Simulation summary

compound	system	theory	3D migration barrier [eV]
ordered zinc-blende Si0.5Ge0.5	diffusion of interstitial manganese, q=0, unpaired electrons: 3	HSE	0.60